Simulation summary

crystal  symmetry  case  theory  remark  result
Sn2Ge2SeTe3  Pm  -2.25% uniaxial strain along [100]  HSE06@PBE  doubtful: the step to a band edge, which was taken from another method's bands, may not hold here  theoretical band gap 0.39 eV
monoclinic PtPdGeSi  P2₁/m  +0.5% (100) biaxial strain  r2SCAN  -  lattice constant a 5.634 Å; lattice constant b 3.624 Å; lattice constant c 6.173 Å; density 10.60 g/cm³; mean distance to the nearest neighbour 2.451 Å; shortest distance from Si to its first shell of neighbours 2.407 Å
GaAl2P3  Cm  -  PBE  -  formation energy -0.56 eV/atom
cubic YOs₄Sb₁₂  Im3̄  -  r²SCAN+D3(BJ)  -  theoretical band gap 0.00 eV
rhombohedral MoNi  R3̄m  -  LAK  doubtful: it includes the strain energy of another functional's geometry  formation energy 0.39 eV/atom
tetragonal HfZr₃O₈  I4̄2m  +1.5% strain along [110], no Poisson relaxation  PBEsol  -  energy relative to the unstrained cell 2.605 meV/atom; uniaxial stress, positive in tension 5.447 GPa
BaCaNb2O6  P4/mmm  -  r2SCAN  -  volume 13.3 Å³/atom
AuNiSn2  P-3m1  -  PBE  -  theoretical band gap 0.00 eV
monoclinic Ta₃PtSi₄  Pm  +1% (001) biaxial strain  PBEsol  -  density of states within about 0.2 eV of the Fermi level 0.508 states/eV per atom; energy relative to the unstrained cell 1.732 meV/atom; mean in-plane stress, positive in tension 1.821 GPa
orthorhombic NaFeMnO₄  Imma  ε_[001] = -1.5%, uniaxial  PBE  -  volume 11.3 Å³/atom
Mg2GeSiN4  Pc  -  PET-OMat-S (machine-learned potential)  -  bulk modulus 157 GPa
hexagonal Zr₂V₃Pb₄  P6₃/mcm  -  PBE  -  largest spin moment on one atom 2.110 μB